DFT results

Mg₂NiCo₂Se₅ (P-4m2, no. 115) (transition: Néel) was studied in r2SCAN disordered spins, mean field, where its mean-field Néel temperature T_N from disordered spin configurations equals 37 K.

Within PBE disordered spins, mean field, RaFe₂AsP (I4mm, no. 107) (transition: Néel) is found to have a mean-field Néel temperature T_N from disordered spin configurations of 532 K.